RbLiAg2Te2 in P-3m1
functional: HSE
calculated VBM–CBM gap: 1.42 eV

trigonal BaMg2P2O8 in P-3, -3% biaxial (0001) strain at constant perpendicular cell length
functional: HSE03
calculated VBM–CBM gap: 6.64 eV